DFT results

## (0001) surface of GaN, hydrogen-terminated away from the reaction site, reaction NH3(g) + C2H5* → NH2* + C2H6(g) (exchange with a surface group; the molecule's H atom bonds to the surface group's C atom, and the rest of the molecule stays on the surface) at a surface Ga atom, 0.75 ML H coverage, H on an adjacent Ga, 1.05 nm² surface cell
r2SCAN+rVV10 results
remark: not checked against measurements; the barrier may be largely the molecule's release from another site
transition-state energy relative to the adsorbed state: 1.55 eV
transition-state energy relative to the separated reactants: -0.39 eV
energy barrier of the reverse surface reaction, from adsorbed products: 0.33 eV

## amorphous In-Ga-Zn oxide (In:Ga:Zn = 1:2:1), O atom (bonded to 3 Ga; 2.97 Å from the defect) at an O vacancy (charge +2; the missing O was bonded to 2 Ga and 1 Zn; nearest metals Ga at 2.5 Å, Zn at 2.7 Å, Ga at 2.7 Å, Ga at 2.9 Å and Ga at 3.1 Å)
HSE06 on r2SCAN geometries results
remark: such values missed their lab check; a learned potential made the glass
¹⁷O QCC (C_Q): 6.39 MHz

## monoclinic zirconium(IV) oxide (P2_1/c, No. 14), point defect C_O, O_3c site, defect charge -2, N_def = 1×10²⁰ cm⁻³, scattering by carriers omitted, axis convention a < b < c
PBEsol (partly with r2SCAN force constants) + T-matrix and Boltzmann transport results
remark: the same calculation in r2SCAN missed its lab check on dopants that give free carriers; the defect's scattering is probably a little low; the host's anharmonic force constants fit less well than usual
lattice thermal conductivity κ_lat in the [100] direction at 300 K: 9.14 W/m·K
b-axis lattice thermal conductivity κ_lat at 300 K: 10.9 W/m·K
κ_ph (⊥ ab, T = 300 K): 8.11 W/m·K

## amorphous In-Ga-Zn oxide (In:Ga:Zn = 5:1:6), O atom (bonded to 1 In and 3 Zn; 3.10 Å from the defect) at an O vacancy (charge 0; the missing O was bonded to 1 In and 2 Zn; nearest metals In at 1.3 Å, Zn at 1.7 Å, Zn at 2.7 Å, Zn at 2.8 Å and Zn at 3.2 Å)
HSE06 on r2SCAN geometries results
remark: such values missed their lab check; a learned potential made the glass; includes a lasting rearrangement of the glass
¹⁷O QCC (C_Q): -1.84 MHz